| Formula | Space group | System | Theory | Remark | Result |
|---|---|---|---|---|---|
| Al₄N₃P | P4̄3m, no. 215 | +0.75% biaxial strain in the (001) plane | r²SCAN | - | strain energy Es 0.998 meV atom⁻¹; mean in-plane normal stress in the tension-positive convention 1.781 GPa |
| ScGaAl2N4 | P-42m | +0.5% biaxial strain in the (001) plane | PET-MAD-S 1.6+D3(BJ) (machine-learned potential) | - | strain energy Es 0.398 meV atom⁻¹; mean in-plane normal stress in the tension-positive convention 1.097 GPa |
| Fe₂Co | P3̄m1, no. 164 | +3% biaxial strain in the (0001) plane | PET-OMat-S (machine-learned potential) | - | strain energy Es 23.55 meV atom⁻¹; mean in-plane normal stress in the tension-positive convention 10.75 GPa |
| NaBC | P6₃/mmc, no. 194 | +1.5% biaxial strain in the (0001) plane | r2SCAN+D3(BJ)-ATM | - | strain energy Es 7.441 meV atom⁻¹; mean in-plane normal stress in the tension-positive convention 8.223 GPa |
| Sr₂AlNbO₆ (strontium aluminum niobate) | I4/m, no. 87 | -1.2% uniaxial strain along [110] | GGA-PBEsol | - | strain energy Es 1.347 meV atom⁻¹; axial stress under uniaxial loading (tensile positive) -3.098 GPa |
| HfTi₃Si₂C₆ | P3m1, no. 156 | -1.5% biaxial strain in the (0001) plane | GGA-PBEsol | - | strain energy Es 5.884 meV atom⁻¹; mean in-plane normal stress in the tension-positive convention -5.163 GPa |
| InGaSSe | R3m | -2% biaxial strain in the (0001) plane | PET-OMat-S+D3(BJ) (machine-learned potential) | - | strain energy Es 6.540 meV atom⁻¹; mean in-plane normal stress in the tension-positive convention -2.191 GPa |
| Sn3S2Se4 | P3m1 | +1% uniaxial strain along [0001] | r2SCAN+D3(BJ) | - | strain energy Es 0.195 meV atom⁻¹; axial stress under uniaxial loading (tensile positive) 0.247 GPa |
| CN | Pnnm | +0.8% biaxial strain in the (010) plane | GGA-PBEsol | - | strain energy Es 2.322 meV atom⁻¹; mean in-plane normal stress in the tension-positive convention 8.044 GPa |
| Si₂GeSn | Fmm2, no. 42 | +0.5% uniaxial strain along [001] | GGA-PBEsol | - | strain energy Es 0.145 meV atom⁻¹; axial stress under uniaxial loading (tensile positive) 0.427 GPa |
| Si (silicon) | C2/m, no. 12 | +3% biaxial strain in the (001) plane | spline MEAM (force field) | - | strain energy Es 16.75 meV atom⁻¹; mean in-plane normal stress in the tension-positive convention 4.392 GPa |
| Zn₃Al | C2/m, no. 12 | +1% biaxial strain in the (010) plane | HSE | doubtful: the k-mesh, or the interpolation on it, may be too coarse | strain energy Es 0.496 meV atom⁻¹; mean in-plane normal stress in the tension-positive convention 0.278 GPa |